DFT results

At the LAK on r2SCAN geometries level, an O atom (of a hydroxyl; neighbours Zn at 2.00 Å (which has 4 O), In at 2.26 Å (5 O), In at 2.34 Å (6 O); H at 0.980 Å; 0.98 Å from the defect) at interstitial H (charge -1; as a hydroxyl; nearest metals In at 2.4 Å, Zn at 2.4 Å, In at 2.5 Å, Ga at 2.6 Å and In at 3.1 Å) in amorphous phase of In-Ga-Zn-O with 3:2:1 cation stoichiometry (remark: such values missed their lab check; a learned potential made the glass; metals trap two of the electrons, and in HSE06 such forms are almost never as stable as charge +1) shows a ¹⁷O quadrupolar coupling constant C_Q of -5.25 MHz and an asymmetry parameter of the nuclear quadrupole interaction of 0.52.
According to ωB97M-V/C-PCM//B3LYP-D4, the aqueous oxidation of the Si-Si bond of SiH(NH2)2-SiH3 (a cluster model of silicon-rich nitride) by HO2⁻ (reactants plus 3 explicit H2O, etchant conc. 1 M, multistep oxidative route) (remark: this method missed its lab check) has a Gibbs free energy of the reactant complex relative to the separated reactants at 25 °C of 21.9 kJ mol⁻¹, a Gibbs free energy of the first transition state (Si-O bond formation) relative to the separated reactants at 25 °C of 28.8 kJ mol⁻¹, a relative Gibbs energy of the intermediate adduct (25 °C, separated reactants taken as zero) of 1.8 kJ mol⁻¹, a free energy of the second transition state (formation of the Si-O bond with cleavage of the Si-Si and O-O bonds) with respect to the isolated reactants at 25 °C of 26.0 kJ mol⁻¹ and a Gibbs free energy of the product complex relative to the separated reactants at 25 °C of -547.6 kJ mol⁻¹.